Simulation summary

amorphous zirconium lanthanum magnesium hafnium oxynitride (Zr0.34La0.31Mg0.24Hf0.11O1.332N0.182) was studied in r2SCAN+rVV10 (remark: a learned potential made the glass), where its mean Born charge of Hf equals 4.61 e, its mean Born charge of La equals 4.18 e, its mean Born charge of Mg equals 2.08 e, its mean Born charge of N equals -3.09 e, its mean Born charge of O equals -2.53 e and its mean Born charge of Zr equals 4.76 e.
Within r2SCAN+rVV10, amorphous Si0.88Zr0.12Ox (remark: a learned potential made the glass) is found to have a mean Born charge of O of -1.68 e, a mean Born charge of Si of 3.25 e and a mean Born charge of Zr of 4.12 e.
Within r2SCAN+rVV10, amorphous Ta0.62Ba0.15Zr0.13Ge0.1O2.16 (remark: a learned potential made the glass) is found to have a mean Born charge of Ba of 2.92 e, a mean Born charge of Ge of 3.75 e, a mean Born charge of O of -2.35 e, a mean Born charge of Ta of 5.73 e and a mean Born charge of Zr of 5.25 e.
Within r2SCAN+rVV10, amorphous Se0.5Sb0.43Ag0.07 (remark: a learned potential made the glass) is found to have a mean Born charge of Ag of 1.06 e, a mean Born charge of Sb of 2.43 e and a mean Born charge of Se of -2.25 e.
Within r2SCAN+rVV10, amorphous La0.58Nb0.42O1.92 (remark: a learned potential made the glass) is found to have a mean Born charge of La of 4.30 e, a mean Born charge of Nb of 5.39 e and a mean Born charge of O of -2.47 e.
amorphous Te0.5As0.31Se0.19 was studied in r2SCAN+rVV10 (remark: a learned potential made the glass), where its mean Born charge of As equals 1.31 e, its mean Born charge of Se equals -1.44 e and its mean Born charge of Te equals -0.24 e.
Within r2SCAN+rVV10, amorphous Si0.63Y0.25Al0.12O1.81 (remark: a learned potential made the glass) is found to have a mean Born charge of Al of 2.73 e, a mean Born charge of O of -1.79 e, a mean Born charge of Si of 3.22 e and a mean Born charge of Y of 3.58 e.
Within r2SCAN+rVV10, amorphous Ta48Ti27La25 oxide (remark: a learned potential made the glass) is found to have a mean Born charge of La of 4.47 e, a mean Born charge of O of -2.51 e, a mean Born charge of Ta of 5.98 e and a mean Born charge of Ti of 4.83 e.
amorphous Ge31Se63Te6 was studied in r2SCAN+rVV10 (remark: a learned potential made the glass), where its mean Born charge of Ge equals 2.32 e, its mean Born charge of Se equals -1.14 e and its mean Born charge of Te equals 0.04 e.
amorphous Hf0.7Al0.3O1.85 was studied in r2SCAN+rVV10 (remark: a learned potential made the glass), where its mean Born charge of Al equals 3.04 e, its mean Born charge of Hf equals 4.85 e and its mean Born charge of O equals -2.34 e.
Within r2SCAN+rVV10, amorphous Si-N-C (39 at.% N and 16 at.% C, balance Si, ρ = 2.666 g/cm³) (remark: a learned potential made the glass) is found to have a mean Born charge of C of -2.16 e, a mean Born charge of N of -2.64 e and a mean Born charge of Si of 3.06 e.
Within r2SCAN+rVV10, amorphous Si0.38Ba0.28Pb0.22Te0.12O1.5 (remark: a learned potential made the glass) is found to have a mean Born charge of Ba of 2.73 e, a mean Born charge of O of -1.97 e, a mean Born charge of Pb of 2.76 e, a mean Born charge of Si of 3.11 e and a mean Born charge of Te of 3.22 e.